Simulation summary

r2SCAN+rVV10 gives the reaction O-H* + Ta(NMe2)5 → O-Ta(NMe2)4* + HNMe2 (Ta(NMe2)5 = pentakis(dimethylamido)tantalum) on amorphous SiO₂ with 4.1 OH/nm² (1.45 nm² cell) (remark: one patch of a glass that a learned potential made; the slab has a lower form) a H–N separation at the saddle point for the bond that forms of 1.36 Å, a Ta–O separation at the saddle point for the bond that forms of 3.22 Å, a dTS(O–H) of the bond cleaved in the reaction of 1.13 Å, a dTS(Ta–N) of the bond cleaved in the reaction of 2.19 Å, a lower bound on the imaginary frequency along the reaction coordinate at the transition state of 389 cm^-1 and a ZPE(TS) − ZPE(separated reactants) of -0.01 eV.
r2SCAN+rVV10 gives the reaction CF3C2H4SH → C3H4F3S* + H* (by S-H scission, with the H going to the surface's N) on TiN (100), bare (1.16 nm² cell) a H–N separation at the saddle point for the bond that forms of 1.51 Å, a dTS(S–H) of the bond cleaved in the reaction of 1.52 Å and a lower bound on the imaginary frequency along the reaction coordinate at the transition state of 587 cm^-1.